| Crystal | Space group | Case | Method | Remark | Result |
|---|---|---|---|---|---|
| OsSi (osmium monosilicide) | No. 221 | substitutional O impurity at the Si site (O_Si) | RPBE | not checked against measurements; only metastable, as the same atoms are lower as a pair | formation energy relative to the most stable O site in the extreme Os-rich limit, where a native defect has zero formation energy 0.07 eV |
| Cl diffusion toward the bulk at the tetragonal WSi2(112) surface with Si termination | - | 1.2 Cl atoms/nm², from its most stable site on the surface to that 2.15 to 4.3 Å deep | BEEF-vdW + harmonic transition-state theory on rescaled rev-vdW-DF2 geometries and vibrations | not checked against measurements; rough, as the saddle is mainly a motion of other atoms; the saddle leads to a state with a displaced host atom | log₁₀(k/s⁻¹) at 200 °C -97.4; log₁₀(k/s⁻¹) at 300 °C -78.3; log₁₀(k/s⁻¹) at 400 °C -64.9 |
| interstitial C near the interface of nitrided SiO2 on 4H-SiC(11-20) | - | 0.9 Å into the 4H-SiC from interface 2, bonded to 1 C + 2 Si at charge +2, bonded to 4 Si at charge -2 | r2SCAN meta-GGA | one site in one model; the defect moves or rebonds away from this site; the same calculation in HSE06 missed its lab check | trap energy ET − EV for the +1/0 transition, with EV of 4H-SiC 0.82 eV |
| a-In–Ga–Zn–O with cation ratio In:Ga:Zn = 2:3:1 | - | In atom (bonded to 6 O; 2.60 Å from the defect) at interstitial H (charge +1; as a hydroxyl; nearest metals In at 2.5 Å, In at 2.6 Å, In at 2.8 Å, In at 2.9 Å and Ga at 3.1 Å) | HSE06 on r2SCAN geometries | such values missed their lab check, which had only other elements; a learned potential made the glass | C_Q(¹¹⁵In) 165 MHz |
| wurtzite aluminium nitride | - | substitutional B impurity at the Al site complexed with a substitutional Hf impurity at the Al site (B_Al–Hf_Al), charge 0, spin 1/2, about C1 symmetry, nucleus: Al with 4 N at 1.87 to 1.89 Å, 3.06 Å from the atom with the most spin | PBEsol on HSE06 geometries | - | ²⁷Al quadrupolar coupling constant 3.71 MHz; ∫(ρ↑ − ρ↓) dV over the atom's Voronoi cell 0.015 electrons |
| polar orthorhombic (Pca21) ZrO2 with Ho on 6.25% of the cation sites and compensating vacancies on 1.56% of the O sites | - | stress-free, one quasi-random Zr30Ho2O63 cell | DFT (PBEsol) | - | tr(ε^S)/3 (static, relative) 26.5; static dielectric tensor component ε11 at fixed strain, with 1 along the long axis a 22.4; b-axis static k value at fixed strain 28.3; clamped static relative permittivity along the polar axis c 29.0 |
| an O vacancy near the interface of Hf0.5Zr0.5O2/SiO2 on Si(001) | - | 4.6 Å into the amorphous Hf0.5Zr0.5O2 from interface 2, the first interface of SiO2 with Hf0.5Zr0.5O2, at a site bonded to 2 Hf + 1 Zr | HSE06 hybrid DFT | one site in one model; one charge is only metastable; the glass itself may hold the carrier; a nearby site is lower; a lower state of another sort isn't counted; not converged with the cell's size; this method missed its lab check | ε(+1/0) − E_VBM, Si 1.30 eV; thermodynamic transition level (+1/0), energy below the conduction band minimum of Si -0.18 eV; ε(+1/0) − E_VBM, a-SiO2 4.78 eV; separation between the amorphous SiO2 conduction-band edge and the +1/0 trap level, EC − Et 2.69 eV; ε(+1/0) − E_VBM, a-Hf0.5Zr0.5O2 4.48 eV; separation between the amorphous Hf0.5Zr0.5O2 conduction-band edge and the +1/0 trap level, EC − Et 0.83 eV |
| a-Ga2O3 | - | O atom (bonded to 3 Ga; 3.76 Å from the defect) (the higher in coupling of 2 such) at interstitial H (charge +1; as a hydroxyl; nearest metals Ga at 2.4 Å, Ga at 2.4 Å, Ga at 2.6 Å, Ga at 2.7 Å and Ga at 3.4 Å) | LAK on r2SCAN geometries | such values missed their lab check; a learned potential made the glass | ¹⁷O NMR quadrupolar coupling parameter C_Q 5.87 MHz |
| hexafluoroacetylacetone (enol) adsorbed on bare Pd(111) | - | coverage 0.95 per nm², intact | r2SCAN+rVV10 | - | sum of the net atomic Bader charges over the adsorbate -0.52 e; adsorbate-induced work function change 0.11 eV |
| Hf2Si2O5N2 (amorphous) | - | reaction Hf-N + HCl → Hf-Cl + H-N of one molecule with one Hf-N bond, at one 2.41 Å bond picked as typical, with the attacked Hf bonded to 5 O and 3 N, and the leaving N to 2 Si and 2 Hf at angles of 90°, 97° and 129° to the bond | PBE0-D3(BJ) on r2SCAN+rVV10 geometries | the same calculation in r2SCAN+rVV10 missed its lab check on reaction energies; a learned potential made the glass; other bonds change too; the search is unsure in glasses with a metal; the molecule falls apart with no barrier; the attacked bond doesn't fully break | ΔE_rxn (vs. free molecule + empty glass, negative = favourable) 0.21 eV |
| Pt(111) (clean surface) | - | surface Pt atom (bonded to 9 Pt, and to C of the adsorbate; 0.2 Å above the adsorbate-free surface's top heavy atom) beside reacted SiMe3(NHSiMe3) (split into C5H16NSi2 (on Pt) and CH3 (on Pt)), coverage 0.94 per nm² | r2SCAN+rVV10 | other products may be lower | shortest Pt–Pt bond 2.73 Å; largest bond length d(Pt–Pt) 2.92 Å; interatomic distance of the Pt-C bond (substrate to adsorbate) 2.07 Å |
| 1T-hafnium(IV) sulfide | - | substitutional Cu impurity at the Hf site (Cu_Hf) | DD-RSH-CAM | this method missed its lab check | highest stable charge state 0.00 e |
| F on O's site in amorphous In-Ga-Zn oxide (In:Ga:Zn = 1:1:2) | - | at an O site originally bonded to Zn at 1.97 Å, In at 2.12 Å, In at 2.17 Å, In at 2.30 Å, Fermi level at the conduction band minimum, against ½F2 and ½O2 | DD-PBE0 | a learned potential made the glass; not checked against measurements; one site in one model | E_f (q = +1) -0.12 eV |
| NH2- and H-passivated Si(100)-2×1 (one of each per dimer, NH2 lining one side of the row and H the other) | - | O atom (bonded to 2 Si of the surface; O-surface Si 1.63 to 1.71 Å) of reacted RuO4 (split into ORu (on Si) and 3 × O (on Si)), coverage 0.85 per nm² | HSE06 ΔSCF on r2SCAN+rVV10 geometries | not checked against measurements; other products may be lower | ΔBE(O 1s) vs. O bonded to Ru in RuO4(g) -4.46 eV |
| HI adsorbed on Mo(321) precovered with 5.4 I per nm² | - | 1.11 nm² cell | r2SCAN+rVV10//rev-vdW-DF2 | the same calculation in rev-vdW-DF2 missed its lab check on clean surfaces; it binds differently on the clean surface | adsorption energy penalty vs. the clean surface (positive = weaker binding) 0.77 eV |
| bare NiAl(110) | - | C atom (bonded to H and 2 C; one of 5 alike) of intact adsorbed phenol, coverage 1.08 per nm² | r2SCAN ΔSCF on r2SCAN+rVV10 geometries | not checked against measurements | core-level C 1s binding-energy shift (relative to C bonded to H and 2 C in gaseous phenol, a mean over 5 such atoms, after adding the adsorbate-free surface's work function) -0.76 eV; initial-state part of the C 1s shift (relative to C bonded to H and 2 C in gaseous phenol, a mean over 5 such atoms, after adding the adsorbate-free surface's work function) 1.25 eV; final-state (screening) part of the C 1s shift (relative to C bonded to H and 2 C in gaseous phenol, a mean over 5 such atoms, after adding the adsorbate-free surface's work function) -2.01 eV |
| Al(111) (clean) | - | band of the umbrella of CH3 bonded to Al (one mode per cell) at the reacting site after the step SiMe3* → SiMe2* + Me* (earlier: SiMe3(NMe2) dissociates at its bond to NMe2), 1.1 nm² cell | r2SCAN+rVV10 | such values missed their lab check in r2SCAN+rVV10; the product may have lower forms | harmonic vibrational wavenumber ν̃ 1185 cm⁻¹; harmonic vibrational frequency upon H-to-D isotopic substitution 923 cm⁻¹ |
| [TeOF4]²⁻(aq) | - | square pyramidal, singlet | B3LYP-D4/C-PCM with no outer waters | - | zero-point vibrational energy 20.3 kJ/mol; tellurium coordination number (CN) 5 |
| W(110), with half a layer of O in threefold hollows (2×1) | - | Si atom (in C3H9Si; bonded to 3 C, and to O of the surface) of reacted SiMe3Cl (split into C3H9Si (on O) and Cl (on W)), coverage 0.88 per nm² | RPBE ΔSCF on r2SCAN+rVV10 geometries | not checked against measurements; other products may be lower | work-function-corrected Si 2p3/2 BE shift (adsorbate-free surface Φ added) relative to Si bonded to 3 C and Cl in gas-phase TMSCl -0.90 eV |
| zircon-type hafnium(IV) silicate | - | substitutional F impurity at the O site complexed with a substitutional P impurity at the Si site (F_O–P_Si), charge -1, spin 1/2, about C1 symmetry, nucleus: O with 1 P at 1.78 Å and 2 Hf at 2.04 to 2.08 Å, 1.78 Å from the atom with the most spin | PBEsol on HSE06 geometries | this charge is never the stable one; the sign means little, as η is near 1 | ¹⁷O nuclear quadrupole coupling e²Qq/h -2.82 MHz |
| Ti atom inserted into amorphous HfO2 | - | mean over cells' lowest sites | r2SCAN meta-GGA | not checked against measurements; a learned potential made the glass; an electronic state is unsure; charge or spin leaves the guest in some cells | charge-state transition level (+1/+2) referenced to the VBM 3.25 eV; charge-state transition level (0/+1) referenced to the VBM 3.72 eV |
| the gas-phase dissociative ionization e⁻ + SeCl(OtBu) → Se(OtBu)⁺ + Cl + 2 e⁻ | - | - | r2SCAN-D4//ωB97X-D3(BJ) | not checked against measurements | 0 K thermochemical limit for the reaction 10.74 eV |
| amorphous SiO2 surface carrying 4.1 × 10¹⁴ OH/cm² | - | band of the symmetric C-H stretch of CH3 bonded to Si (2 modes per cell) at the reacting site after the step O-H* + SiMe3(OEt) → O-SiMe2(OEt)* + CH4, 1.5 nm² cell | r2SCAN+rVV10 | not checked against measurements; one small patch, and a learned potential made the glass; the product may have lower forms | out-of-plane IR intensity per cell 0.8 km/mol |
| ferroelectric orthorhombic hafnium(IV) oxide | - | substitutional F impurity at the O site complexed with a substitutional La impurity at the Hf site (F_O–La_Hf), charge -1, spin 1/2, on the O site with 3 Hf at a mean 2.10 Å, about C1 symmetry, nucleus: O with 4 Hf at 2.12 to 2.22 Å, 2.12 Å from the atom with the most spin | PBEsol on HSE06 geometries | this charge is never the stable one; the electron may be partly the host's own | a_iso(¹⁷O) -6.10 MHz; uniaxial hyperfine constant b of the oxygen-17 nucleus (A∥ = a + 2b) -6.60 MHz; ¹⁷O nuclear quadrupole coupling e²Qq/h 0.84 MHz; ∫(ρ↑ − ρ↓) dV over the atom's Voronoi cell 0.088 electrons |
| an O vacancy near the interface of orthorhombic Hf0.5Zr0.5O2(100) on amorphous Al2O3 | - | 1.3 Å into the amorphous Al2O3 from interface 1, at a site bonded to 3 Al, Fermi level at the VBM of orthorhombic Hf0.5Zr0.5O2, against O2 molecules | HSE06 hybrid DFT | one site in one model; not checked against measurements | E_f (q = +1) 3.12 eV; E_f (q = 0) 6.45 eV |
| a-In–Ga–Zn–O with cation ratio In:Ga:Zn = 1:1:4 | - | mean spectrum of 48 random O atoms, defect-free, 1 eV broadening, energy scale calibrated to ZnO's measured peak | r2SCAN with a full core hole | such values missed their lab check; a learned potential made the glass | O K-edge absorption threshold (taken at a cross-section of 0.25 Mb) 532.03 eV; E_centroid (O K-edge XAS, 528–548 eV) 538.57 eV; O K-edge absorption peak energy (single peak) 534.7 eV |
| β-Si3N4 | P63/m | C on N's site next to Mg on Si's site, charge 0, spin 1/2, on the N site with 3 Si at a mean 1.73 Å, about C1 symmetry, nucleus: Si with 4 N at 1.63 to 1.99 Å, 2.9 Å from the atom with the most spin | r2SCAN on HSE06 geometries | the isotropic part lacks core polarization | isotropic hyperfine constant a(²⁹Si) -34.7 MHz; ²⁹Si anisotropic HFCC A_aniso (A∥ = A_iso + 2A_aniso) -4.12 MHz |
| a-GaZnO (Ga:Zn = 5:1) | - | Ga atom (bonded to 6 O; 3.35 Å from the defect) at interstitial H (charge -1; as H on metal; nearest metals Ga at 1.5 Å, Zn at 2.2 Å, Ga at 2.7 Å, Ga at 3.0 Å and Ga at 3.3 Å) | HSE06 on r2SCAN geometries | such values missed their lab check; a learned potential made the glass; usually not the lowest form at this charge; includes a lasting rearrangement of the glass | ⁷¹Ga quadrupole coupling C_Q (eQV_zz/h) 24.2 MHz |
| ordered Hf0.5Zr0.5O2 | No. 7 | substitutional W impurity at the Hf site complexed with an O monovacancy (W_Hf–V_O), polar orthorhombic phase, Hf and Zr in alternate (001) planes, charge -2, on the O site with 2 Zr at 2.04 to 2.16 Å and 1 Hf at 2.13 Å | r2SCAN meta-GGA | such values missed their lab check | initial-state shift in O 1s core-electron binding energy (ΔCEBE) from its perfect-crystal value, for a single atom 3.2 Å from the defect center -0.30 eV; initial-state shift in O 1s core-electron binding energy (ΔCEBE) from its perfect-crystal value, for a single atom 3.4 Å from the defect center -0.04 eV; ΔEB(O 1s) relative to the perfect crystal (initial state, mean of 2 atoms 3.5 Å from the defect centre) -0.26 eV; initial-state shift in O 1s core-electron binding energy (ΔCEBE) from its perfect-crystal value, for a single atom 3.6 Å from the defect center -0.41 eV; initial-state shift in O 1s core-electron binding energy (ΔCEBE) from its perfect-crystal value, for a single atom 3.7 Å from the defect center -0.87 eV; initial-state shift in O 1s core-electron binding energy (ΔCEBE) from its perfect-crystal value, for a single atom 3.8 Å from the defect center -0.69 eV |
| interstitial phosphorus beneath the stepped Ir(211) surface | - | 1.4 P atoms/nm², most stable site up to 2.15 Å deep | RPBE on rescaled rev-vdW-DF2 geometries | the same calculation in rev-vdW-DF2 missed its lab check on pure metals; a host atom moved far off its site; metastable, as a structure with a displaced host atom lies lower | energy change on absorbing one phosphorus atom from PH3 gas, leaving 3/2 H2 in the gas phase (negative if energy is released) 0.22 eV; energy relative to the P adatom 2.47 eV |
| gaseous S(NMe2)2⁻ | - | doublet, in loosely held pieces, anion of: bis(dimethylamido)sulfur | ωB97X-D3(BJ) | the ion is at best metastable | zero-point vibrational energy (ZPVE) 4.390 eV |
| In-site-doped InSb (F-43m) with 4.5×10²⁰ Y atoms per cm³ (3.12% of that sublattice) | - | periodic array of neutral dopants, at the undoped r2SCAN+rVV10 lattice, no spin-orbit coupling | HSE06 on r2SCAN geometries | not checked against measurements | number of itinerant carriers in the host bands per dopant 0.00; calculated EC − EV of the undoped host 0.317 eV; calculated eigenvalue gap between occupied and empty bands of the doped system on the k-mesh used 0.461 eV |